1. gallium nitride (GaN), substitutional magnesium impurity at the gallium site (MgGa), charge 0, spin 1/2, about C1 symmetry, nucleus: N with 3 Ga at 1.90 to 1.91 Å and 1 Mg at 2.05 Å, with the most spin, mean of 2 alike: HSE06 (remark: may not be the lowest state of this charge; the cell is far too small for this state) ¹⁴N A-tensor eigenvalue of smallest magnitude -1.19 MHz, principal component of A(¹⁴N) with the second-largest magnitude -1.20 MHz, principal ¹⁴N hyperfine coupling constant of largest magnitude 6.80 MHz, core contribution to A_iso(¹⁴N) -2.71 MHz